DFT results

formula; case; theory; remark; result
tetragonal (P42/nmc) ZrO2 with Ta on 6.25% of the cation sites and N on 3.12% of the anion sites; stress-free, one quasi-random Zr30Ta2O62N2 cell; HSE; the same calculation in r2SCAN+rVV10 missed its lab check; "mean static permittivity (at fixed strain) 49.1; lowest principal static permittivity (at fixed strain) 19.4; middle principal static permittivity (at fixed strain) 60.8; highest principal static permittivity (at fixed strain) 67.1"
polar orthorhombic (Pca21) HfO2 with Al on 12.5% of the cation sites and compensating vacancies on 3.12% of the O sites, with the dopants clustered on neighbouring sites; stress-free, Hf28Al4O62 cell; GGA-PBEsol; -; "mean static permittivity (at fixed strain) 21.2; static permittivity along the long axis a (at fixed strain) 18.4; static permittivity along b (at fixed strain) 22.8; static permittivity along the polar axis c (at fixed strain) 22.4"
monoclinic P21/c Hf₀.₅Zr₀.₅O₂ with 6.25% cation-site Y doping and 1.56% of O sites vacant for charge compensation; epitaxially strained to the (001) plane of the polar phase at 0% biaxial strain, in its own lowest-energy orientation, single Hf₁₅Zr₁₅Y₂O₆₃ SQS; DFT-LDA; not checked against measurements; "mean static permittivity (at fixed strain) 17.9; static permittivity normal to the film (at fixed strain, with its long axis along the film's normal and its twofold axis in the film's plane) 15.3; mean optical permittivity 5.06; lowest principal static permittivity (at fixed strain) 15.1; middle principal static permittivity (at fixed strain) 19.0; highest principal static permittivity (at fixed strain) 19.8"
polar orthorhombic (Pca21) HfO2 with Cr on 18.8% of the cation sites and compensating vacancies on 4.69% of the O sites; stress-free, one quasi-random Hf26Cr6O61 cell; r²SCAN; -; "mean static permittivity (at fixed strain) 22.3; static permittivity along the long axis a (at fixed strain) 19.9; static permittivity along b (at fixed strain) 22.7; static permittivity along the polar axis c (at fixed strain) 24.5"
polar orthorhombic (Pca21) ZrO2 with Mg on 3.12% of the cation sites and Nb on 6.25% of the cation sites; stress-free, one quasi-random Zr29Nb2MgO64 cell; r2SCAN+rVV10; -; "mean static permittivity (at fixed strain) 25.9; static permittivity along the long axis a (at fixed strain) 22.0; static permittivity along b (at fixed strain) 28.0; static permittivity along the polar axis c (at fixed strain) 27.7"
charge-compensated Be-doped tetragonal ZrO₂ (P42/nmc) with Be on 6.25% of cation sites and vacancies on 3.12% of O sites; 0 GPa, Zr₃₀Be₂O₆₂ quasirandom supercell, single configuration; r2SCAN+rVV10; this method missed its lab check; "mean static permittivity (at fixed strain) 37.5; lowest principal static permittivity (at fixed strain) 20.0; middle principal static permittivity (at fixed strain) 39.6; highest principal static permittivity (at fixed strain) 52.9"
monoclinic (P21/c) HfO2 with Ti on 6.25% of the cation sites; clamped to the polar phase's (001) plane at -2% biaxial strain, in its own lowest orientation, one quasi-random Hf30Ti2O64 cell; DFT-LDA; not checked against measurements; "mean static permittivity (at fixed strain) 17.7; static permittivity normal to the film (at fixed strain, with its long axis along the film's normal and its twofold axis in the film's plane) 14.8; mean optical permittivity 5.17; lowest principal static permittivity (at fixed strain) 14.4; middle principal static permittivity (at fixed strain) 18.7; highest principal static permittivity (at fixed strain) 19.9"
RP-phase Sr₂TiO₄ with 4 Ba_Sr per 4 f.u.; lowest arrangement found, stress-free, space group P4/nmm, the ideal Ruddlesden-Popper cell's axes a ≤ b, single domain at 0 K and fixed strain; r2SCAN+rVV10 with PBEsol's Born charges and ε∞; this method missed its lab check; "mean static permittivity 117; static permittivity along a 166; static permittivity along b 166; static permittivity along c 19.4"
ZrO₂ (polar orthorhombic, No. 29) doped with Ga on 6.25% of cation sites and F on 3.12% of anion sites; 0 GPa, Zr₃₀Ga₂O₆₂F₂ quasirandom supercell, single configuration; DFT-LDA; -; "mean static permittivity (at fixed strain) 24.8; static permittivity along the long axis a (at fixed strain) 21.5; static permittivity along b (at fixed strain) 26.1; static permittivity along the polar axis c (at fixed strain) 26.9"
t-ZrO₂ (space group P42/nmc) with 3.12% Ge on cation sites and 1.56% uncompensated V_O per O site; 0 GPa, Zr₃₁GeO₆₃ quasirandom supercell, single configuration; r²SCAN; the same calculation in r2SCAN+rVV10 missed its lab check; "mean static permittivity (at fixed strain) 50.6; lowest principal static permittivity (at fixed strain) 19.4; middle principal static permittivity (at fixed strain) 65.3; highest principal static permittivity (at fixed strain) 67.0"
perovskite CaTiO₃:Y,Al (2 Y_Ca + 2 Al_Ti per 8 f.u.); 1 SQS cell, unstressed, sp. gr. P1, a_pc ≤ b_pc ≤ c_pc, monodomain, 0 K, const. strain; GGA-PBEsol; "the same calculation in r2SCAN+rVV10 missed its lab check; the perovskite cell's tilts and polarity may come from its cation order; the cell is polar, so this may be a frozen ferroelectric's response; r2SCAN+rVV10 overestimates undoped CaTiO3's permittivity"; "mean static permittivity 71.2; static permittivity along a 79.8; static permittivity along b 68.8; static permittivity along c 65.1"
tetragonal polymorph of ZrO₂ (P42/nmc) with titanium replacing 12.5% of the host cations; epitaxially strained to the (111) plane of the polar phase at -2% biaxial strain, in its own lowest-energy orientation, single Zr₂₈Ti₄O₆₄ SQS; DFT-LDA; "the same calculation in r2SCAN+rVV10 missed its lab check; the tetragonal cell is distorted, and is tetragonal only on average"; "mean static permittivity (at fixed strain) 40.8; static permittivity normal to the film (at fixed strain, with its fourfold axis at about 55° to the film's normal) 41.5; lowest principal static permittivity (at fixed strain) 21.6; middle principal static permittivity (at fixed strain) 48.5; highest principal static permittivity (at fixed strain) 52.1"
polar orthorhombic (space group No. 29) HfO₂ co-substituted with Gd (12.5% of cation sites) and Ce (6.25% of cation sites) plus compensating O-site vacancies (3.12% of O sites); 0 GPa, Hf₂₆Gd₄Ce₂O₆₂ quasirandom supercell, single configuration; r²SCAN; the polar phase is strongly distorted; "mean static permittivity (at fixed strain) 26.2; static permittivity along the long axis a (at fixed strain) 21.8; static permittivity along b (at fixed strain) 27.4; static permittivity along the polar axis c (at fixed strain) 29.4"
monoclinic P21/c HfO₂ with 6.25% cation-site Gd doping and 1.56% of O sites vacant for charge compensation; epitaxially strained to the (001) plane of the polar phase at -2% biaxial strain, in its own lowest-energy orientation, single Hf₃₀Gd₂O₆₃ SQS; DFT-LDA; not checked against measurements; "mean static permittivity (at fixed strain) 16.5; static permittivity normal to the film (at fixed strain, with its long axis along the film's normal and its twofold axis in the film's plane) 14.4; mean optical permittivity 4.96; lowest principal static permittivity (at fixed strain) 14.1; middle principal static permittivity (at fixed strain) 17.3; highest principal static permittivity (at fixed strain) 18.2"
Ge-doped monoclinic ZrO₂ (P21/c) with 12.5% of the cations substituted and the dopants clustered on neighboring sites; supercell of Zr₂₈Ge₄O₆₄, σ_ij = 0 for all components; HSE; -; "mean static permittivity (at fixed strain) 19.9; lowest principal static permittivity (at fixed strain) 16.8; middle principal static permittivity (at fixed strain) 20.5; highest principal static permittivity (at fixed strain) 22.5"
ZrO₂:Gd,Ta (12.5 and 12.5 cat%, respectively) in the monoclinic P21/c phase; 0 GPa, Zr₂₄Gd₄Ta₄O₆₄ quasirandom supercell, single configuration; r2SCAN+rVV10; -; "mean static permittivity (at fixed strain) 20.8; lowest principal static permittivity (at fixed strain) 16.5; middle principal static permittivity (at fixed strain) 22.1; highest principal static permittivity (at fixed strain) 23.9"
monoclinic (P21/c) ZrO2 with Mg on 3.12% of the cation sites and compensating vacancies on 1.56% of the O sites; clamped to the polar phase's (001) plane at -3% biaxial strain, in its own lowest orientation, one quasi-random Zr31MgO63 cell; r²SCAN; not checked against measurements; "mean static permittivity (at fixed strain) 18.4; static permittivity normal to the film (at fixed strain, with its long axis along the film's normal and its twofold axis in the film's plane) 15.9; mean optical permittivity 4.80; lowest principal static permittivity (at fixed strain) 15.7; middle principal static permittivity (at fixed strain) 19.4; highest principal static permittivity (at fixed strain) 20.1"
rutile TiO2 with 1 Si for Ti in 8 formula units; (101) film clamped to the lattice of SnO2, space group P1, the ideal rutile cell's axes, single domain at 0 K and fixed strain; r2SCAN+rVV10 with PBEsol's Born charges and ε∞; "this method missed its lab check; the cell is polar, so this may be a frozen ferroelectric's response; undoped rutile TiO2 comes out much too soft"; "mean static permittivity 81.7; static permittivity normal to the film 54.4; static permittivity along a 80.5; static permittivity along b 83.3; static permittivity along c 81.3"
polar o-Hf₀.₅Zr₀.₅O₂ with 6.25% of the cations replaced by Gd and 1.56% of the O sites left vacant as compensation; (001) film, -2% epitaxial strain, one Hf₁₅Zr₁₅Gd₂O₆₃ SQS supercell; r2SCAN+rVV10; not checked against measurements; "mean static permittivity (at fixed strain) 21.8; static permittivity normal to the film (at fixed strain) 24.6; mean optical permittivity 4.85; static permittivity along the long axis a (at fixed strain) 18.8; static permittivity along b (at fixed strain) 22.1; static permittivity along the polar axis c (at fixed strain) 24.6"
monoclinic (P21/c) Hf0.5Zr0.5O2 with La on 6.25% of the cation sites and compensating vacancies on 1.56% of the O sites; stress-free, one quasi-random Hf15Zr15La2O63 cell; GGA-PBEsol; -; "mean static permittivity (at fixed strain) 20.2; lowest principal static permittivity (at fixed strain) 16.8; middle principal static permittivity (at fixed strain) 21.1; highest principal static permittivity (at fixed strain) 22.6"
charge-compensated Cr-doped tetragonal Hf₀.₅Zr₀.₅O₂ (P42/nmc) with Cr on 6.25% of cation sites and vacancies on 1.56% of O sites; 0 GPa, Hf₁₅Zr₁₅Cr₂O₆₃ quasirandom supercell, single configuration; GGA-PBEsol; "the same calculation in r2SCAN+rVV10 missed its lab check; the tetragonal cell is distorted, and is tetragonal only on average"; "mean static permittivity (at fixed strain) 35.5; lowest principal static permittivity (at fixed strain) 21.0; middle principal static permittivity (at fixed strain) 39.0; highest principal static permittivity (at fixed strain) 46.5"
monoclinic (P21/c) ZrO2 with Sr on 6.25% of the cation sites and compensating vacancies on 3.12% of the O sites; clamped to the polar phase's (111) plane at +2% biaxial strain, in its own lowest orientation, one quasi-random Zr30Sr2O62 cell; r2SCAN+rVV10; not checked against measurements; "mean static permittivity (at fixed strain) 21.1; static permittivity normal to the film (at fixed strain, with its long axis at about 55° to the film's normal, its twofold axis at about 55° to the film's normal and the normal within its obtuse angle) 21.5; mean optical permittivity 4.88; lowest principal static permittivity (at fixed strain) 18.3; middle principal static permittivity (at fixed strain) 21.8; highest principal static permittivity (at fixed strain) 23.2"
Hf₀.₅Zr₀.₅O₂ in the tetragonal P42/nmc structure with V replacing 6.25% of the cations and N replacing 3.12% of the anions; 0 GPa, Hf₁₅Zr₁₅V₂O₆₂N₂ quasirandom supercell, single configuration; r2SCAN+rVV10; "this method missed its lab check; the cell is held, and may deform if free"; "mean static permittivity (at fixed strain) 56.9; lowest principal static permittivity (at fixed strain) 19.7; middle principal static permittivity (at fixed strain) 62.1; highest principal static permittivity (at fixed strain) 88.9"
yttrium- and tungsten-doped TiO₂ anatase (2 Y and 1 W in place of titanium in 8 formula units); energetically most favorable arrangement found, stress-free cell (P1), referred to ideal anatase axes with a ≤ b, mechanically clamped single-domain response at 0 K; DFT-LDA; "the same calculation in r2SCAN+rVV10 missed its lab check; the anatase cell is partly reconstructed; a very soft mode makes the permittivity uncertain along one axis; functionals disagree over twofold along one direction; the cell is polar, so this may be a frozen ferroelectric's response"; "mean static permittivity 84.9; static permittivity along a 28.1; static permittivity along b 209; static permittivity along c 17.5"